First-principles data

When the reaction HCl(g) → Cl(surface) + 1/2 H2(g) on Cl/W(110) with 10.6 Cl atoms nm⁻² adsorbed on the originally clean surface (0.85 nm² supercell) is calculated with rev-vdW-DF2//r2SCAN+rVV10 (remark: r2SCAN+rVV10 missed its lab check), the mean ΔE_rxn from zero up to this coverage is -1.56 eV. When a Ga atom (bonded to 4 O; 3.60 Å from the defect) at an O vacancy holding two H (charge 0; as two H on metals; the missing O was bonded to 2 In, 1 Ga and 1 Zn; nearest metals In at 1.8 Å, Ga at 2.1 Å, Zn at 2.4 Å, In at 2.4 Å and In at 3.4 Å) in a-In–Ga–Zn–O with cation ratio In:Ga:Zn = 2:3:1 is calculated with HSE06 on r2SCAN geometries (remark: such values missed their lab check; a learned potential made the glass), the C_Q(⁷¹Ga) is -8.6 MHz. When an O atom (of a hydroxyl; neighbours Ga at 1.93 Å (which has 4 O), In at 2.36 Å (6 O), Zn at 2.44 Å (5 O); H at 0.967 Å; 0.97 Å from the defect) at interstitial H (charge +1; as a hydroxyl; nearest metals Ga at 2.5 Å, Zn at 2.7 Å, In at 2.9 Å, Ga at 3.0 Å and In at 3.0 Å) in low-density a-InGaZnO₄ model with ρ = 5.24 g·cm⁻³ is calculated with r2SCAN ΔSCF (remark: a learned potential made the glass; without the cell's charged background, about 0.2 eV higher per unit of positive charge), the core-electron binding energy shift ΔCEBE of O 1s from the O mean in the defect-free film is 2.03 eV. When bis(cyclopentadienyl)cobalt adsorbed on a full inhibitor layer of acetic acid (bound by AcOH → C2H3O2* + ½ H2; 6.7 per nm²) on clean Cu(111) surface (surface cell area 1.48 nm²) is calculated with transition-state theory on r2SCAN+rVV10 (remark: not checked against measurements; with estimated vibrations), the log10 of the rate constant for non-dissociative desorption in s⁻¹ at 150 °C is 12.5. When the etch step (*O)3SiF + CH2F2(g) → (*O)2SiF2 + *OCH2F (CH2F2 breaking the Si-O back bond) on SiO₂ (amorphous, OH surface density 4.1/nm²) (site: Si, initial bonds: F 1.58 Å, O 1.60 Å, O 1.61 Å, O 1.63 Å, bond broken: 1.63 Å, cell area: 1.45 nm²) is calculated with r2SCAN+rVV10 (remark: one patch of a glass that a learned potential made; one site of one small amorphous model; the reference surface relaxed to a lower form; the surface is metastable, as it has a lower form; charges from the smooth valence density), the Bader charge on the reacting O in the TS is -1.53 e, the Bader charge on the reacting Si in the TS is 3.28 e, the Bader charge on the reacting C in the TS is 0.82 e and the Bader charge on the reacting F in the TS is -0.82 e. When In in place of one Ru atom 2.2 Å below the Ru/Si-terminated CsCl-type RuSi(110) surface is calculated with rev-vdW-DF2, the signed vertical distance of In above the clean slab's top atoms is -2.00 angstrom, the off-site relaxation distance of indium is 0.21 angstrom, the closest indium–silicon contact distance is 2.68 angstrom, the closest indium–ruthenium contact distance is 2.72 angstrom, the net Bader charge of In is 0.48 e and the greatest distance moved by a host atom is 0.49 angstrom. When one impact of a neutral 35 eV Ar atom on Si(100)-2×1 fully covered by Cl-Si-Si-Cl dimers (incident along the normal, aimed at a point 0.1 Å from the highest atom, which is Cl, on a line that passes 0.10 Å from Cl 1.9 Å above the top and 0.67 Å from Si at the top, slab at 0 K, at the moment of the greatest force on the projectile) is calculated with PBEsol on r2SCAN geometries (remark: not checked against measurements; one trajectory, not a mean), the PE vs. resting slab + distant projectile is 17.86 eV. We ran RPBE//rev-vdW-DF2 on CH₃NCH₂_ads → CH₃NCH_ads + H_ads on silicon-terminated CoSi₂(111) (remark: not checked against measurements) and found that its ΔE_rxn (species adsorbed separately) is -0.24 eV. When the loss of one H atom from adsorbed CoH(PF₃)₂ to the Co(0001) surface, leaving Co(PF₃)₂* and H* is calculated with optB88-vdW//rev-vdW-DF2 (remark: the same calculation in rev-vdW-DF2 missed its lab check), the activation barrier relative to the adsorbed reactant is 0.39 eV. We ran HSE06 on r2SCAN geometries on an In atom (bonded to 5 O; 2.74 Å from the defect) at interstitial H (charge -1; as a hydroxyl; nearest metals Zn at 2.6 Å, In at 2.7 Å, In at 2.7 Å, Zn at 2.9 Å and In at 2.9 Å) in a-In–Ga–Zn–O with cation ratio In:Ga:Zn = 2:1:2 (remark: such values missed their lab check, which had only other elements; a learned potential made the glass; it may ionize in a larger cell; metals trap two of the electrons, and in HSE06 such forms are almost never as stable as charge +1) and found that its indium-115 quadrupolar coupling C_Q is 247 MHz. When Sc on W's site in free-standing monolayer 2H-WSe2 is calculated with rev-vdW-DF2 (remark: such values missed their lab check), the charge-state transition level (-/2-) referenced to the VBM is 1.52 eV, the charge-state transition level (-/2-) under the CBM is 0.08 eV and the CTL (-1/-2) w.r.t. vacuum is -3.79 eV. We ran ωB97M-V/SMD//B3LYP-D4 with 12 explicit outer waters on the WO(OH)₅²⁻ ion in water solution (oct., spin mult. 2) and found that its avg. total IAO charge on outer H₂O is -0.69 e. We ran optB88-vdW//rev-vdW-DF2 on the reaction NH3* + Br* → NH2* + HBr* on Mo(110) precovered with 3.6 Br per nm² (1.12 nm² cell) (remark: not checked against measurements) and found that its ΔE_rxn (species adsorbed separately) is 1.55 eV. We ran scalar-relativistic r2SCAN on a free pair of neutral magnesium and ruthenium atoms (lowest-energy electronic solution found) and found that its energy spacing of the two most stable electronic configurations identified at an interatomic distance of 2.4 Å is 0.23 eV. When the reaction [C4H9O3P]H* + Hf(OtBu)4 → [C4H9O3P]Hf(OtBu)3* + tBuOH (Hf(OtBu)4 = tetrakis(tert-butoxo)hafnium) at a full inhibitor layer of butylphosphonic acid (bound by BuPO3H2 + OH* → PC4H10O3* + H2O; 3.3 per nm²), less one molecule per cell, on amorphous HfO₂ with 6.7 OH per 100 Å² of surface (surface cell area 1.19 nm²) is calculated with optB88-vdW//r2SCAN+rVV10 (remark: not checked against measurements; one patch of a glass that a learned potential made; other bonds change too), the reaction energy from the separated reactants to the adsorbed products is -1.57 eV and the E(separated products) − E(separated reactants) is -0.58 eV. We ran HISS on As replacing O (As_O) in beta-Ga₂O₃ (on O bonded to 3 Ga at 1.87 Å on average, magnetization 0 μB per cell at charge +1 and 1 μB per cell at charge 0, not the lowest-energy form at charge 0) (remark: one charge is never the lowest (negative U); the host also self-traps holes; such barriers missed their lab check, and real ones can be far lower) and found that its classical thermal barrier for hole capture from the 1D configuration-coordinate model, starting charge state 0 is 2.07 eV.